First-principles data

Task: estimate the r2SCAN + SOC + Boltzmann transport with a constant mean free path result for bcc Ta (structure optimized with r2SCAN) (remark: not checked against measurements).
Answer: three-axis average of the transverse orbital MR at a field-mean free path product of 100 T nm 0.14 %, three-axis average of the transverse orbital MR at a field-mean free path product of 1000 T nm 9.2 %, longitudinal orbital MR (three-axis average, field × mean free path = 100 T nm) 0.058 % and longitudinal orbital MR (three-axis average, field × mean free path = 1000 T nm) 2.5 %

Task: estimate the HSE06 + Boltzmann transport with a constant mean free path result for LaRh3Si2 in P6/mmm (r2SCAN structure) (remark: not checked against measurements).
Answer: three-axis average of the transverse orbital MR at a field-mean free path product of 100 T nm 0.94 %, three-axis average of the transverse orbital MR at a field-mean free path product of 1000 T nm 23 %, longitudinal orbital MR (three-axis average, field × mean free path = 100 T nm) 0.49 % and longitudinal orbital MR (three-axis average, field × mean free path = 1000 T nm) 11 %

Q: What does HSE06 + Boltzmann transport with a constant mean free path give for cubic Ir7 Sc4 Si6 in Im-3m, No. 229 (structure optimized with r2SCAN) (remark: not checked against measurements)?
A: The three-axis average of the transverse orbital MR at a field-mean free path product of 100 T nm is 0.40 %, the three-axis average of the transverse orbital MR at a field-mean free path product of 1000 T nm is 19 %, the longitudinal orbital MR (three-axis average, field × mean free path = 100 T nm) is 0.34 % and the longitudinal orbital MR (three-axis average, field × mean free path = 1000 T nm) is 14 %.

Q: What does r2SCAN + Boltzmann transport with a constant mean free path give for Nb3Sb in Pm-3n (r2SCAN structure) (remark: not checked against measurements)?
A: The three-axis average of the transverse orbital MR at a field-mean free path product of 100 T nm is 5.5 %, the three-axis average of the transverse orbital MR at a field-mean free path product of 1000 T nm is 100 %, the longitudinal orbital MR (three-axis average, field × mean free path = 100 T nm) is 1.7 % and the longitudinal orbital MR (three-axis average, field × mean free path = 1000 T nm) is 18 %.